Calculated properties

According to r²SCAN, the (101) surface of PdPtAgZn (P4mm) (ending in Ag over Pt and, on the other side, ending in Pd over Zn) has a surface energy averaged over both terminations of 1.54 J/m2 and a half the trace of the mean surface stress tensor (tensile positive) of 1.5 N/m.
According to r²SCAN, a (10-10) slab of TmMgGa (#189) (Ga-terminated, with Tm beneath and, on the other side, Mg-terminated, with TmMgGa beneath) has a surface energy averaged over both terminations of 1.42 J/m2 and a half the trace of the mean surface stress tensor (tensile positive) of 1.0 N/m.
According to r²SCAN, the (110) surface of Ni5Al3 (Cmmm) (ending in Ni over Al and, on the other side, ending in NiAl over Ni) has a surface energy averaged over both terminations of 2.31 J/m2 and a half the trace of the mean surface stress tensor (tensile positive) of 2.1 N/m.
According to r2SCAN+rVV10, a (210) slab of Cd4TeSe3 (#215) (terminated by Se (out of TeSe), with Cd, a half-occupied layer of Se and Cd beneath and, on the other side, terminated by a half-occupied layer of Se, with Cd, Te (out of TeSe) and Cd beneath) has a surface energy averaged over both terminations of 0.65 J/m2, an E − E_VBM of occupied surface states of 0.64 eV and a half the trace of the mean surface stress tensor (tensile positive) of 0.2 N/m.
According to r²SCAN, a (010) slab of perovskite SrIrO3 (#62) (O-terminated, with Ir beneath and, on the other side, SrO-terminated, with O beneath) has a surface energy averaged over both terminations of 1.28 J/m2 and a half the trace of the mean surface stress tensor (tensile positive) of 5.7 N/m.
At the r²SCAN level, a (103) slab of Sr2Cu2CoO2Se2 (#139) (CoO-terminated, with SrCu beneath and, on the other side, SrCu-terminated, with OSe2 beneath) shows a surface energy averaged over both terminations of 0.72 J/m2, an E − E_VBM of occupied surface states of 0.33 eV and a half the trace of the mean surface stress tensor (tensile positive) of 0.9 N/m.
At the r²SCAN level, a (10-10) slab of ScMgPd2Ga2 (#164) (terminated by a half-occupied layer of PdGa, with ScMg beneath and, on the other side, terminated by a half-occupied layer of PdGa, with PdGa beneath) shows a surface energy averaged over both terminations of 1.54 J/m2 and a half the trace of the mean surface stress tensor (tensile positive) of 1.0 N/m.
According to r²SCAN, the (101) surface of Zr4CN (I41md) (ending in half a plane of N over Zr and Zr2N and, on the other side, ending in half a plane of N over Zr and Zr2C) has a surface energy averaged over both terminations of 2.06 J/m2 and a half the trace of the mean surface stress tensor (tensile positive) of 0.9 N/m.
According to r²SCAN, a (111) slab of B20 ruthenium monosilicide (Ru-terminated, with 3 Si beneath and, on the other side, Si-terminated, with 3 Ru beneath) has a surface energy averaged over both terminations of 2.46 J/m2 and a half the trace of the mean surface stress tensor (tensile positive) of 1.6 N/m.
At the r²SCAN level, the (110) surface of Y4Mg2C (Cmmm) (ending in half a plane of Mg over Y) shows a surface energy averaged over both terminations of 1.12 J/m2 and a half the trace of the mean surface stress tensor (tensile positive) of 0.8 N/m.
At the r²SCAN level, a (110) slab of Sr5Pd2In (#140) (Sr4Pd2-terminated, with Pd beneath and, on the other side, Pd-terminated, with 2 Sr beneath) shows a surface energy averaged over both terminations of 0.68 J/m2 and a half the trace of the mean surface stress tensor (tensile positive) of 0.1 N/m.
According to r2SCAN+rVV10, the (001) surface of Sr2In3Bi3 (Pmmm) (ending in InBi over In and, on the other side, ending in In over Sr) has a surface energy averaged over both terminations of 0.75 J/m2 and a half the trace of the mean surface stress tensor (tensile positive) of 0.5 N/m.